Calculated properties

[rev-vdW-DF2] BF₃ on the 0.5 ML threefold-O (2×1) precovered Mo(110) surface, intact molecule, surface coverage 0.89 nm^-2: closest bonding distance of adsorbate B to surface O = 1.55 Å
[r2SCAN+rVV10] BCl₃ on a Ge(100)-(2×1) slab whose dimers each hold one OH and one H, with all OH on the same side of the row, intact molecule, surface coverage 0.78 nm^-2 (remark: at best metastable, as a reacted form is lower in r2SCAN+rVV10): closest bonding distance of adsorbate B to surface O = 1.49 Å, length of the shortest O-H···Cl H-bond, measured from the surface H atom to the acceptor = 2.45 Å, largest Δd(B-Cl) on adsorption = 0.144 Å
[r2SCAN+rVV10] BF3 adsorbed on α-cristobalite SiO2(101) with 2.4 OSiMe3 and 2.4 OH per nm², coverage 0.61 per nm², intact (remark: distant slab atoms move, so it may depend on the cell's size; one of several forms of this termination): closest bonding distance of adsorbate B to surface O = 1.70 Å, length of the shortest O-H···F H-bond, measured from the surface H atom to the acceptor = 2.06 Å, largest Δd(B-F) on adsorption = 0.055 Å